When unstrained V2O5 (Pmmn) is measured, the band gap is 2.34 eV. Within revM11, alpha-V2O5 [Pmmn] (+1.5% shear strain between [010] and [100]) is found to have a calculated band gap of 9.18 eV.
MnCoTe [F-43m] (+3% uniaxial strain along [111], other dimensions held) was studied in r2SCAN, where its mean distance to the nearest neighbour equals 2.545 Å, its shortest distance from Mn to its first shell of neighbours equals 2.544 Å and its longest distance from Mn to its first shell of neighbours equals 2.593 Å.
ZnHgS$_2$ [P$\bar{4}$m2] was studied in LDA (remark: doubtful: it includes the strain energy of another functional's geometry), where its energy of mixing from ZnS and HgS in the F-43m structure equals 18.76 meV/atom.
Within PBEsol, mercury(II) molybdate [C2/c] (biaxially strained by +2.4% in the (100) plane) is found to have a lowest optical phonon at the zone centre (negative if imaginary) of 57.68 cm⁻¹, a mean electronic relative permittivity of 5.283 and a long-wavelength refractive index (mean over directions) of 2.299.
AlGaP$_2$Te$_6$Se$_2$ [P1] was studied in LDA (remark: doubtful: it includes the strain energy of another functional's geometry), where its energy of mixing from AlPTe3Se and GaPTe3Se in the P1 structure equals 0.047 meV/atom.
Li$_2$Pb$_2$S$_3$ [C2/m] was studied in HSE06, where its calculated smallest direct gap equals 1.871 eV.
Within optB88-vdW, La$_2$Rh$_3$Ge [R$\bar{3}$m] (biaxially strained by -3% in the (0001) plane) is found to have a density of states within about 0.2 eV of the Fermi level of 0.566 states/eV per atom.
Within PBEsol, ScAgSe2 [P-421m] is found to have a hole mass (harmonic mean over directions) of 0.403 m_e, a shear modulus (Hill average) of 31.37 GPa, a Young's modulus (Hill average) of 81.55 GPa, an elastic constant C11 of 103.5 GPa and an elastic constant C12 of 45.71 GPa.
When unstrained LaScO3 (Pnma) is measured, the static permittivity is 30 (298 K). orthorhombic lanthanum scandate (biaxially strained by +1.6% in the (001) plane) was studied in PBEsol, where its static dielectric constant equals 33.0.
ZnHgSe$_2$ [Cmmm] was studied in AM05, where its highest zone-centre vibration of the computed cell equals 213.1 cm⁻¹.
Within HSE06, NbTiCN [P$\bar{6}$m2] is found to have a calculated band gap of 0.00 eV.
Zr3PdPtNiAl3 [P-6] was studied in SCAN+rVV10 (remark: doubtful: it includes the strain energy of another functional's geometry), where its formation energy equals -1.00 eV per atom.
K2LiAlH6 [Fm-3m] (-0.8% biaxial strain in the (001) plane) was studied in r2SCAN, where its volume equals 11.6 Å³ per atom.
CaZrCu$_2$ [P4/mmm] (at the lattice parameters of CaZrIr$_2$) was studied in HSE06 (remark: doubtful), where its mean Fermi velocity equals 4.154 10⁵ m/s.
As measured, Mn3ZnN (Pm-3m) has an ordered moment of 1 μB (cubic, for Mn, 4.2 K, Mn II site). Within LDA, antiperovskite Mn$_3$ZnN is found to have a density of states within about 0.2 eV of the Fermi level of 0.965 states/eV per atom, a spin polarisation near the Fermi level of -3.02 % and a largest spin moment on one atom of 1.036 μB.
Within TM, NaAg2BiCl6 [R3] is found to have a calculated band gap of 2.92 eV.
Within LDA, LaY$_2$Cu [P4/mmm] (remark: doubtful: it relaxed to a cell whose proportions differ from the given one's by over 8%) is found to have a volume of 25.1 Å³ per atom.
Sr$_2$AgAs [R$\bar{3}$m] was studied in TPSSh, where its volume equals 34.7 Å³ per atom.
Within r2SCAN, Pt$_2$Pd$_3$ [I4/mmm] (biaxially strained by +1% in the (110) plane) (remark: without LO-TO splitting) is found to have a highest zone-center phonon frequency of 199 cm⁻¹.
Experimentally, unstrained SrWO4 (I41/a) has a refractive index of 1.8719 (at 589 nm, along c). scheelite strontium tungstate [I4$_1$/a] (-0.8% axial strain in the [110] direction) was studied in HSE06+BSE, where its binding energy of the lowest direct exciton equals 1.796 eV, its energy of the lowest bright exciton equals 4.606 eV and its refractive index at 589 nm with excitons equals 1.949.
Within optB86b-vdW, TiTaMoRu$_3$ [P3m1] is found to have a calculated band gap of 0.00 eV.
Within PBEsol, Fe$_2$NiTe$_3$ [R$\bar{3}$c] is found to have a formation energy of -0.06 eV per atom.
Within HSE06, Zr$_4$PdAu [I422] is found to have a density of states within about 0.2 eV of the Fermi level of 0.705 states/eV per atom, an elastic constant C11 of 178.0 GPa, an elastic constant C12 of 124.6 GPa, an elastic constant C13 of 92.56 GPa, an elastic constant C33 of 206.5 GPa and an elastic constant C44 of 34.65 GPa.
MgZn$_2$S$_3$ [I$\bar{4}$m2] was studied in PBEsol (remark: without LO-TO splitting), where its highest zone-center phonon frequency equals 386 cm⁻¹.